| compound | space group | case | expt. | method | result |
|---|---|---|---|---|---|
| Li2Pt2ZnGe2 | Pmm2 | - | - | DFT (r2SCAN) | ρ_calc 9.61 g/cc; signed distance to the hull of all other phases (positive above) 47 meV per atom; energy of cohesion 3.94 eV/atom; density of states at the Fermi level 0.35 per eV per atom |
| CaPtP | P63/mmc, no. 194 | - | - | r2SCAN+rVV10 | ρ_calc 7.48 g/cc; signed distance to the hull of all other phases (positive above) 31 meV per atom; energy of cohesion 5.20 eV/atom; density of states at the Fermi level 0.47 per eV per atom |
| SrAsH | R3m, no. 160 | - | - | DFT (r2SCAN) | ΔE_f -0.9 eV/atom |
| La2Os2I | P63/mmc | - | - | r2SCAN+rVV10 | mean atomic volume 29 Å3/atom |
| Mg3Ru2 | P4132, no. 213 | - | - | PBEsol, quasi-harmonic to first order | DFT-PBEsol average linear TEC in the range 300–1000 K 11.7 ppm/K; mean linear thermal expansivity at room temperature calculated with the PBEsol functional 10.8 ppm/K; thermodynamic Gruneisen parameter γ_th from PBEsol at room temperature 1.58; (∂P/∂T)_V at room temperature from PBEsol 3.69 MPa/K |
| α-quartz SiO2 | P3221 | - | density 2.66 g/cm³ (quartz (low), X-ray density) | DFT (r2SCAN) | ρ_calc 2.64 g/cc |
| TiSnO3 | P-31m, no. 162 | - | - | r2SCAN with independent particles and HSE06's gap | electronic contribution to the relative permittivity at the independent-particle level 3.67; reciprocal dispersive power 14.1; spread in the absorption edge across light polarizations 0.28 eV; theoretical maximum solar cell efficiency for a film 500 nm thick 0.9 %; α(589 nm) 0.00 per μm |
| RbSnSb | P63mc, no. 186 | - | - | hybrid DFT (HSE06) | computed VBM–CBM gap 0.7 eV |
| CsTaS3 | P63mc, no. 186 | - | - | DFT (r2SCAN) | averaged effective mass of the heavier carrier type (electron or hole) 1.79 m₀ |
| Cs2TlInCl6 | P21/c | - | - | r2SCAN+rVV10 | frequency of the highest optical mode at q = 0 neglecting LO–TO splitting 282 cm⁻¹; wavenumber of the most intense Raman band in the 120–400 cm⁻¹ region 282 cm⁻¹; Raman scattering efficiency of the strongest peak in the 120–400 cm⁻¹ range 726.4 10⁻⁹ per cm and steradian; total Raman scattering efficiency in the 120–400 cm⁻¹ range (excluding LO modes) 1060.9 10⁻⁹ per cm and steradian; area of the most intense Raman band in the 120–400 cm⁻¹ range as a percentage of the full-spectrum area 61 % |
| SrMg2Ge2O7 | C2/c, no. 15 | NM calculation | - | DFT (r2SCAN) | computed lowest direct bandgap 4.33 eV |
| Li4MoB4 | P-3m1, no. 164 | - | - | a learned potential, which relaxed it where DFT didn't | V (MLIP-relaxed) 12.34 Å3/atom; formation energy from geometry optimization with a machine learning interatomic potential alone -0.226 eV/atom; ΔE_hull from MLFF-only structural relaxation 30 meV per atom |